DFT results

mBJ run on AlGa2InSb4 (Pm) finished: calculated minimum direct energy gap = 0.342 eV